First-principles data

V10Ge7 [P-31m], neutral Ge_i, supercell size: 34 atoms by HISS → electronic density of states near the Fermi level (within about 0.4 eV) 0.393 states/eV per atom
Hf3Cu2Al7 [C2/m], Ag substituting for Cu, 1 in 6 by r2SCAN+rVV10 → electronic density of states near the Fermi level (within about 0.4 eV) 0.331 states/eV per atom
Heusler AlCo2Ti [Fm-3m], Cd_Al, sublattice concentration 1/8 by r2SCAN → electronic density of states near the Fermi level (within about 0.4 eV) 0.404 states/eV per atom, electron spin polarization in an energy window around EF 65.49 %, total spin moment per cell 7.009 μ_B, largest on-site spin moment 0.815 μ_B
In2ScYN4 [Cmmm], neutral O_i, supercell size: 32 atoms by PBEsol → electronic density of states near the Fermi level (within about 0.4 eV) 0.020 states/eV per atom